Simulation summary

formula & symmetry & case & functional & remark & result & measured \\
\hline
CdSiP$_2$ (cadmium silicon diphosphide) & I$\bar{4}$2d, no. 122 & -1.6% uniaxial strain along [110] & evGW0@PBEsol & - & theoretical minimum direct energy gap 1.956 eV & unstrained CdSiP2 (chalcopyrite, I-42d): smallest direct gap = 2.75 eV (300 K, A, B, C transitions unresolved, electroreflectance) \\
Bi4SnSe4 & C2/m & - & HSE & doubtful: the gap is so narrow that the bands may be crossed or inverted & theoretical minimum direct energy gap 0.119 eV & - \\
C$_6$H$_{14}$Te$_5$ & C2, no. 5 & at 3 GPa & HSE12s & - & theoretical minimum direct energy gap 3.010 eV & - \\
ordered W$_{0.5}$Mo$_{0.5}$S$_{0.25}$Se$_{1.75}$ & P3m1, no. 156 & +1% biaxial strain in the (0001) plane & DFT-LDA & - & theoretical minimum direct energy gap 0.629 eV & - \\
CdTiSi$_2$O$_7$ & C2, no. 5 & on the lattice of CdZrSi2O7 & M08-SO & - & theoretical minimum direct energy gap 7.688 eV; median optical transition energy E$_{med}$ 14.01 eV & - \\
Sc$_2$Se$_2$Te & Immm, no. 71 & -1% biaxial strain in the (001) plane & r2SCAN0 & - & theoretical minimum direct energy gap 3.008 eV & - \\
MgSc$_2$SnO$_6$ & P$\bar{3}$m1, no. 164 & - & GW (G0W0@HSE06) & - & theoretical minimum direct energy gap 2.933 eV; median optical transition energy E$_{med}$ 10.35 eV & - \\
ordered PbCd$_3$Se$_{3.5}$S$_{0.5}$ & Cm, no. 8 & on the lattice of Pb2Sn6Se7S & mBJ & - & theoretical minimum direct energy gap 1.534 eV & - \\